First-principles data

Q: What does r²SCAN give for V6AsP [Pm-3]?
A: The crystal density is 6.78 g/cc, the energy above the convex hull of competing phases is 14 meV/atom, the cohesive energy of the solid is 4.90 eV atom⁻¹ and the density of states at the Fermi level is 0.39 per eV per atom.

Task: estimate the r2SCAN+rVV10 result for cubic OsNa₂F₇ [No. 227].
Answer: crystal density 4.81 g/cc, energy above the convex hull of competing phases 21 meV/atom and cohesive energy of the solid 4.17 eV atom⁻¹

Task: estimate the r2SCAN+U result for tetragonal VLiO₂ [No. 141].
Answer: crystal density 4.25 g/cc and energy above the convex hull of competing phases 20 meV/atom
Experiment gives VLiO2 (R-3m) a density of 4.4 g/cm³.

Q: What does r²SCAN give for trigonal Pd₉V₂Ti [No. 164]?
A: The crystal density is 10.44 g/cc, the energy above the convex hull of competing phases is 4 meV/atom, the cohesive energy of the solid is 4.64 eV atom⁻¹ and the density of states at the Fermi level is 0.57 per eV per atom.

Q: What does r²SCAN give for Sr2MgO2(SO4) [P-1]?
A: The crystal density is 4.16 g/cc, the energy above the convex hull of competing phases is 140 meV/atom and the cohesive energy of the solid is 5.03 eV atom⁻¹.

Task: estimate the r²SCAN result for rhombohedral Fe₂ReYB₂ [No. 166].
Answer: crystal density 9.13 g/cc, energy above the convex hull of competing phases 127 meV/atom, cohesive energy of the solid 5.82 eV atom⁻¹ and density of states at the Fermi level 0.41 per eV per atom

Q: What does r2SCAN+U give for orthorhombic Fe₂O₃ [No. 24]?
A: The crystal density is 4.83 g/cc and the energy above the convex hull of competing phases is 43 meV/atom.
As measured, Fe2O3 (hexagonal, R-3c) has a density of 5.25 g/cm³ (298 K).

Task: estimate the r²SCAN result for trigonal AlFeSrGe₂ [No. 156].
Answer: crystal density 4.67 g/cc, energy above the convex hull of competing phases 167 meV/atom and cohesive energy of the solid 3.84 eV atom⁻¹

Task: estimate the r2SCAN+rVV10 result for triclinic FeSi₃P₅ [No. 1].
Answer: crystal density 3.46 g/cc, energy above the convex hull of competing phases 100 meV/atom, cohesive energy of the solid 4.31 eV atom⁻¹ and density of states at the Fermi level 0.36 per eV per atom

Q: What does r²SCAN give for trigonal VSi₆C₆HS₂ [No. 156]?
A: The crystal density is 3.21 g/cc, the energy above the convex hull of competing phases is 78 meV/atom, the cohesive energy of the solid is 5.80 eV atom⁻¹ and the density of states at the Fermi level is 0.10 per eV per atom.

Task: estimate the r2SCAN+rVV10 result for hexagonal RuCrTe₃ [No. 187].
Answer: crystal density 7.26 g/cc, energy above the convex hull of competing phases 170 meV/atom, cohesive energy of the solid 3.84 eV atom⁻¹ and density of states at the Fermi level 0.54 per eV per atom

Q: What does r²SCAN give for monoclinic Pd₃Mn₂Li [No. 12]?
A: The crystal density is 8.38 g/cc, the energy above the convex hull of competing phases is 6 meV/atom, the cohesive energy of the solid is 3.89 eV atom⁻¹ and the density of states at the Fermi level is 0.24 per eV per atom.